Within RPBE//r2SCAN+rVV10, the reaction P2(g) → P2* (adsorption of a growth species) on InAs(001)-β2(2×4), clean (in-plane supercell area 2.96 nm²) (remark: not checked against measurements) is found to have an energy of the adsorbed system relative to the separated surface and adsorbate of -0.28 eV.

Within r2SCAN+rVV10 on rescaled rev-vdW-DF2 geometries, atomic H on the N-terminated ε-TaN(10-11) surface (1.2 hydrogen atoms per square nanometre, energetically most favourable site) (remark: the same calculation in rev-vdW-DF2 missed its lab check on pure metals) is found to have a ΔE_ads for ½ H2(g) + * → H* (negative if exothermic) of -1.02 eV.

Within HSE06-D3(BJ)//r2SCAN+rVV10, the reaction AlCH3(g) → AlCH3* (adsorption of a growth species) on clean AlN(000-1)-2×2 with Al adatoms (1.00 nm² cell) (remark: not checked against measurements) is found to have an energy of the adsorbed system relative to the separated surface and adsorbate of -4.39 eV.

atomic P on the stepped Ru(10-15) surface (1.0 P atoms/nm², most stable site) was studied in RPBE on rescaled rev-vdW-DF2 geometries (remark: the same calculation in rev-vdW-DF2 missed its lab check on pure metals), where its energy of adsorption per phosphorus atom from PH3 gas with 3/2 H2 gas given off (negative for an exothermic process) equals -2.47 eV.

Within rev-vdW-DF2 on r2SCAN+rVV10 geometries, one N2 molecule on free-standing pristine graphene (remark: r2SCAN+rVV10 missed its lab check on the few such cases measured) is found to have an E(physisorbed system) − E(clean surface) − E(free adsorbate) of -0.117 eV.

atomic S on the Si-terminated TaSi2(10-12) surface (1.0 S atoms/nm², most stable site) was studied in rev-vdW-DF2 (remark: this method missed its lab check on pure metals), where its ΔE_S = E(S*) − E(*) − [E(H2S, gas) − E(H2, gas)] equals -2.26 eV.

The reaction As4(g) → As4* (adsorption of a growth species) on clean AlSb(110) surface (in-plane supercell area 1.61 nm²) was studied in rev-vdW-DF2//r2SCAN+rVV10 (remark: not checked against measurements), where its energy of the adsorbed system relative to the separated surface and adsorbate equals -0.89 eV.

The reaction GaH(g) → GaH* (adsorption of a growth species) on clean InN(10-10) surface (in-plane supercell area 1.61 nm²) was studied in HSE06-D3(BJ)//r2SCAN+rVV10 (remark: not checked against measurements), where its energy of the adsorbed system relative to the separated surface and adsorbate equals -3.00 eV.

Within rev-vdW-DF2 on r2SCAN+rVV10 geometries, one NO molecule on free-standing 1L h-BN with a double-ring V10 pore, its 8 pore-edge atoms each carrying one H (the two faces of the relaxed defect are inequivalent, one labelled upper) (remark: r2SCAN+rVV10 missed its lab check on the few such cases measured) is found to have an adsorption energy (in its physisorption well on the way out below, negative if bound) of -0.147 eV and an adsorption energy (in its physisorption well on the upper side on the way in, negative if bound) of -0.146 eV.

Within r2SCAN+rVV10 on rescaled rev-vdW-DF2 geometries, atomic F on the Ni-terminated δ-Ni2Si(100) surface (b < a < c setting, F coverage 1.9 nm⁻², lowest-energy site) (remark: the same calculation in rev-vdW-DF2 missed its lab check on pure metals; the clean slab may be magnetic) is found to have an E_ads(F) with μ_F = E(HF, g) − ½ E(H2, g), negative if exothermic of -0.94 eV.

atomic H on the Al/Ru-terminated RuAl(110) surface (1.3 H atoms/nm², most stable site) was studied in BEEF-vdW on rescaled rev-vdW-DF2 geometries (remark: the same calculation in rev-vdW-DF2 missed its lab check on pure metals), where its ΔE_ads for ½ H2(g) + * → H* (negative if exothermic) equals -0.49 eV.

Within HSE06-D3(BJ) on r2SCAN+rVV10 geometries, one Ar atom on free-standing graphene with a 55-77 Stone-Wales defect (remark: r2SCAN+rVV10 missed its lab check on the few such cases measured) is found to have an E(physisorbed system) − E(clean surface) − E(free adsorbate) of -0.104 eV.

Within r2SCAN+rVV10 on rescaled rev-vdW-DF2 geometries, atomic N on the Al/Rh-terminated RhAl(110) surface (1.3 N atoms/nm², most stable site) (remark: the same calculation in rev-vdW-DF2 missed its lab check on pure metals) is found to have an energy of adsorption per nitrogen atom from NH3 gas with 3/2 H2 gas given off (negative for an exothermic process) of 1.13 eV.

one N2 molecule on free-standing monolayer 1H-MoS2 with two S vacancies, one in each face at the closest possible separation was studied in rev-vdW-DF2 on r2SCAN+rVV10 geometries (remark: r2SCAN+rVV10 missed its lab check on the few such cases measured; the molecule can also react with the sheet), where its E(physisorbed system) − E(clean surface) − E(free adsorbate) equals -0.137 eV.